First-principles data

cubic Mn4RuTa in #216
functional: MN15-L
electronic density of states near the Fermi level (within about 0.4 eV): 1.017 states/eV per atom

cubic CoCr4CuS8 in #216
functional: r²SCAN
electronic density of states near the Fermi level (within about 0.4 eV): 0.282 states/eV per atom
spin polarisation of the electronic states near the Fermi level: 82.44 %
maximum spin magnetic moment on a single atom: 2.886 Bohr magnetons

cubic CuGaIrPd in #216, Sn-on-Ga substitution (Sn_Ga), 1/8 substitution
functional: r²SCAN+SOC
electronic density of states near the Fermi level (within about 0.4 eV): 0.364 states/eV per atom

Nb2GaB in P63/mmc
functional: revTPSS
electronic density of states near the Fermi level (within about 0.4 eV): 0.306 states/eV per atom

δ-Al3Pd2, W-on-Pd substitution (W_Pd), 1/18 substitution
functional: GGA-PBEsol
electronic density of states near the Fermi level (within about 0.4 eV): 0.325 states/eV per atom

L11 PtCu in R-3m, Mg substituting for Pt, 1 in 16
functional: HSE
electronic density of states near the Fermi level (within about 0.4 eV): 0.357 states/eV per atom

monoclinic MoS8WZr2 in #6, Ta-on-Zr substitution (Ta_Zr) (site 2 of 2), 1/8 substitution
functional: HSE06+D3(BJ)
electronic density of states near the Fermi level (within about 0.4 eV): 0.319 states/eV per atom

trigonal Hf2S4Te2Zr in #164
functional: vdW-DF
electronic density of states near the Fermi level (within about 0.4 eV): 0.237 states/eV per atom

hexagonal nickel nitride, O-on-N substitution (O_N), 1/6 substitution
functional: DFT-LDA
electronic density of states near the Fermi level (within about 0.4 eV): 0.744 states/eV per atom

Ni3Ti-type Pt3Ti, Pb-on-Pt substitution (Pb_Pt) (site 1 of 2), 1/24 substitution
functional: r²SCAN
electronic density of states near the Fermi level (within about 0.4 eV): 0.606 states/eV per atom

2H-niobium diselenide, Zr-on-Nb substitution (Zr_Nb), 1/8 substitution
functional: GFN1-xTB (tight binding)
remark: doubtful: it relaxed to a cell whose proportions differ from the given one's by over 8%
electronic density of states near the Fermi level (within about 0.4 eV): 1.030 states/eV per atom

tetragonal Nb2Si2Ti in #127, Al-on-Si substitution (Al_Si), 1/12 substitution
functional: HSE
electronic density of states near the Fermi level (within about 0.4 eV): 0.219 states/eV per atom

Ga5AlSn in P4/mmm
functional: HISS
electronic density of states near the Fermi level (within about 0.4 eV): 0.318 states/eV per atom

Au5InGe in P4/mmm
functional: HSE
electronic density of states near the Fermi level (within about 0.4 eV): 0.264 states/eV per atom

tetragonal Ga6RhSr in #123, neutral interstitial Rh (Rh_i), calculated in a cell of 32 atoms
functional: DFT-LDA
electronic density of states near the Fermi level (within about 0.4 eV): 0.376 states/eV per atom

tetragonal B2GeRh5Sc2 in #127
functional: HSE
electronic density of states near the Fermi level (within about 0.4 eV): 0.172 states/eV per atom

rhombohedral Sb3Se4 in #166, S-on-Se substitution (S_Se) (3-fold site), 1/16 substitution
functional: HSE03
electronic density of states near the Fermi level (within about 0.4 eV): 0.363 states/eV per atom

trigonal AgAlY in #157, neutral vacant Y site (Va_Y), calculated in a cell of 54 atoms
functional: r²SCAN+D3(BJ)-ATM
electronic density of states near the Fermi level (within about 0.4 eV): 0.537 states/eV per atom

monoclinic S2Se3TeTi3 in #8
functional: r²SCAN+D3(BJ)
electronic density of states near the Fermi level (within about 0.4 eV): 0.331 states/eV per atom
ΔH_mix relative to Ti3S5Te (P31m) and Ti3Se5Te (P31m): -5.315 meV/atom

Mg2NiAg in Fm-3m, neutral Mg vacancy, 32-atom cell
functional: MS-PBEl
electronic density of states near the Fermi level (within about 0.4 eV): 0.454 states/eV per atom

gamma-N3Nb4 in #139, Zn-on-Nb substitution (Zn_Nb) (5-fold site), 1/20 substitution
functional: r²SCAN
electronic density of states near the Fermi level (within about 0.4 eV): 0.380 states/eV per atom

rhombohedral Ba3MgSe8Y3 in #166
functional: mTASK
electronic density of states near the Fermi level (within about 0.4 eV): 0.210 states/eV per atom

PtCuAl6 in Pmmm, Cd substituting for Al (site 1 of 3), 1 in 24
functional: optB88-vdW
electronic density of states near the Fermi level (within about 0.4 eV): 0.372 states/eV per atom

tetragonal Al6Y in #125
functional: HISS
electronic density of states near the Fermi level (within about 0.4 eV): 0.203 states/eV per atom